Calculated properties

| Formula | Case | Theory | Remark | Result |
|---|---|---|---|---|
| bare (110) face of molybdenum | tricarbonyl(trimethylenemethane)ruthenium adsorbed, lateral cell area: 1.12 nm² | r²SCAN+rVV10 | the adsorbed molecule has a nearly broken bond | minimum interatomic distance between C of the adsorbed molecule and Mo of the substrate surface 2.08 Å; minimum interatomic distance between O of the adsorbed molecule and Mo of the substrate surface 2.05 Å; minimum interatomic distance between Ru of the adsorbed molecule and Mo of the substrate surface 3.08 Å; maximum relative elongation of the molecule's Ru–C bonds on adsorption 74 %; Bader charge of the adsorbate -3.07 e |
| bcc W | migration of the Sn_{W}–V_{W} pair, path: the lowest for long-range travel | RPBE | the same calculation in PBEsol missed its lab check | migration volume (positive if pressure raises the barrier) 1.0 Å³; lowest slope of migration energy vs. tensile biaxial strain in the (110) plane among hop orientations -81 meV/%; strain derivative of the migration barrier for biaxial strain in the (110) plane (tensile positive), maximum over orientations 61 meV/%; (∂E_m/∂ε)_min over orientations, uniaxial stress along [100], tension positive -16 meV/%; max. dE_m/dε over orientations (uniaxial stress ∥ [100], tensile ε > 0) 8 meV/% |
| 3C-SiC | Ru_{C} | HSE06 hybrid DFT | less sure for a partly filled d or f shell | (+2/+1) thermodynamic transition level above the valence band edge 0.57 eV; (+2/+1) thermodynamic transition level below the conduction band edge 1.66 eV; (+1/0) thermodynamic transition level above the valence band edge 0.87 eV; (+1/0) thermodynamic transition level below the conduction band edge 1.35 eV |
| monoclinic Ga2O3 | Ag_{Ga}, gallium site having 6 oxygen neighbours, mean distance 2.00 Å, excess of spin-up over spin-down worth 2 μB at charge 0 and 1 μB at charge -1 | DD-r²SCAN | such values missed their lab check | vertical luminescence energy for conduction-band electron capture, initial defect charge 0 1.57 eV; vertical absorption energy for exciting an electron from the defect at charge -1 to the conduction band 3.68 eV |
| the reaction CNH* → NH* + C* on Hf/N-terminated HfN(100) | - | r²SCAN+rVV10//rev-vdW-DF2 | not checked against measurements; the program warned about an electronic state | reaction energy with each species adsorbed separately 0.41 eV |
| polar orthorhombic HfO2 with Ti substituting for 25% of the cations | σ = 0, Hf24Ti8O64 SQS (one configuration), monodomain, direction 1 = longest axis, direction 3 = +P defined from the fluorite structure | DFT-LDA | not checked against measurements | e33 -1.57 C/m²; e31 -2.37 C/m²; e32 -1.90 C/m²; e15 -0.47 C/m²; e24 0.94 C/m² |
| gaseous IrBr2⁺ | quintet, cation of: iridium dibromide | ωB97M-V//ωB97X-D3(BJ) | a ground state's spin is unsure | spin-state splitting E_triplet − E_quintet (no ZPE) 0.07 eV |
| Cl⁻ + MoO2F⁺ ion-pair channel of gas-phase MoO2FCl under electron impact | - | ωB97M-V//ωB97X-D3(BJ) | not checked against measurements | thermochemical threshold E_th(0 K) 10.21 eV |